Simulation summary

A surface O atom (bonded to 2 Al, and to Al of the adsorbate; level with the adsorbate-free surface's top heavy atom) beside the adsorbed product of the step O-H* + AlMe2Cl → O-AlMeCl* + CH4 on surface-hydroxylated (0001) α-Al₂O₃ (areal density of bridging OH = 15.3 nm⁻²) (areal coverage of 0.73 per square nanometer) was studied in r2SCAN+rVV10 (remark: the product may have lower forms), where its minimum O–Al bond length equals 1.79 angstrom, its longest O-Al bond distance equals 1.88 angstrom and its interatomic distance of the O-Al bond (substrate to adsorbate) equals 1.74 angstrom.